- the fourth transition state in the aqueous cleavage of the Si-N bond of Si(NH2)(OH)2-NH2 (a cluster model of silicon nitride) by HF with HCl, 3 further explicit waters, etchant at 1 mol/L, its parts already together, associative path; at this point: Si-N breaks: B3LYP-D4/C-PCM silicon–nitrogen separation along the bond to the leaving group 3.084 Å, absolute value of the imaginary frequency 97 cm-1
- third intermediate in the aqueous cleavage of the Si-N bond of Si(NH2)2(OH)-NHSiH3 (a cluster model of silicon nitride) by acid hydrolysis with H3O⁺, 2 further explicit waters, etchant at 1 mol/L, associative path; at this point: adduct: B3LYP-D4/C-PCM silicon–nitrogen separation along the bond to the leaving group 1.765 Å
- TS1 of aqueous Si-N bond scission by H2O in the SiN cluster model Si(NH2)2(OH)-NHSiH3, 4 further explicit waters, in pure water, associative path; at this point: Si-O forms: B3LYP-D4/C-PCM silicon–nitrogen separation along the bond to the leaving group 1.728 Å, absolute value of the imaginary frequency 102 cm-1, incipient Si–O bond length 2.343 Å, ∠(forming bond, bond to LG) 81 deg
- the second intermediate in the aqueous cleavage of the Si-N bond of SiF3-NHSiH3 (a cluster model of silicon nitride) by water, 4 further explicit waters, in pure water, associative path; at this point: adduct: B3LYP-D4/C-PCM silicon–nitrogen separation along the bond to the leaving group 1.740 Å, new-bond length d(Si–O) 1.678 Å, bond angle between the newly attached and departing groups 124 deg